DFT results

monoclinic Cs2 O7 P2 Rb2 (C2/m) was studied in r²SCAN with spin–orbit coupling, where its magnitude of the valence-band spin splitting equals 0.00 meV, its coefficient α of the SOC-induced valence-band spin splitting equals 0.00 eV Å, its magnitude of the conduction-band spin splitting equals 0.00 meV and its linear spin-splitting coefficient of the conduction band equals 0.00 eV Å.
Within DFT (r2SCAN), orthorhombic C2 Na3 O6 (Pnnm) is found to have an enthalpy of formation of -1.69 eV per atom.